Simulation summary

Sc3 Se6 Y1 [P21/m], Mn substituting for Sc, on the 2e position, fractional coordinates 0.71, 0.25, 0.98
functional: r2SCAN with HSE06 band edges
unpaired electron number in the q = +1 state: 3
unpaired electron number in the q = 0 state: 4
unpaired electron number in the q = -1 state: 5

CH10AlFN2O6P2 [Cmcm], Mg substituting for Al
functional: r2SCAN+rVV10 with HSE06 band edges
remark: further charges may be stable
unpaired electron number in the q = 0 state: 1
unpaired electron number in the q = -1 state: 0.00

columbite-type MgV2O6, O vacancy defect, crystallographic site 8d, x/a = 0.08, y/b = 0.12, z/c = 0.6
functional: r2SCAN with HSE06 band edges
remark: further charges may be stable
unpaired electron number in the q = +2 state: 0.00
unpaired electron number in the q = +1 state: 1

Li8N2Se [I41md], Li vacancy, site 4a at 0 0 0.42
functional: r2SCAN with HSE06 band edges
remark: further charges may be stable
unpaired electron number in the q = 0 state: 1
unpaired electron number in the q = -1 state: 0.00

MgCdSe2 [P-4m2], interstitial Se
functional: r2SCAN+rVV10 with HSE06 band edges
unpaired electron number in the q = +1 state: 1
unpaired electron number in the q = 0 state: 0.00

W2SeS3 [Pm], F on S's site, site 1b at -0.0 0.5 0.75
functional: r2SCAN+rVV10 with HSE06 band edges
unpaired electron number in the q = +1 state: 0.00
unpaired electron number in the q = 0 state: 1
unpaired electron number in the q = -1 state: 0.00

Ca2 O8 Ti3 [C2/m], Ti on the Ca site
functional: r2SCAN with HSE06 band edges
remark: further charges may be stable
unpaired electron number in the q = +3 state: 1
unpaired electron number in the q = +2 state: 0.00
unpaired electron number in the q = +1 state: 1

Ba2LaNbO6 [C2/m], Mg on La's site
functional: r2SCAN with HSE06 band edges
unpaired electron number in the q = +3 state: 4
unpaired electron number in the q = +2 state: 1
unpaired electron number in the q = -1 state: 0.00

Ag2 Al1 Ga1 O4 [P-3m1], Al vacancy defect
functional: r2SCAN with HSE06 band edges
unpaired electron number in the q = -2 state: 1
unpaired electron number in the q = -3 state: 0.00

triclinic BiNbO4, Nb on the Bi site, Wyckoff site 2i, x = 0.22, y = 0.17, z = 0.13
functional: r2SCAN with HSE06 band edges
unpaired electron number in the q = +2 state: 0.00
unpaired electron number in the q = +1 state: 1
unpaired electron number in the q = 0 state: 2
unpaired electron number in the q = -1 state: 1

α-SrSiO3 [C2/c], O interstitial
functional: r2SCAN with HSE06 band edges
unpaired electron number in the q = +1 state: 1
unpaired electron number in the q = 0 state: 0.00
unpaired electron number in the q = -1 state: 1
unpaired electron number in the q = -2 state: 0.00

S1 Sr3 Te2 [I4/mmm], S vacancy defect
functional: r2SCAN+rVV10 with HSE06 band edges
remark: further charges may be stable
unpaired electron number in the q = +2 state: 0.00
unpaired electron number in the q = +1 state: 1
unpaired electron number in the q = 0 state: 0.00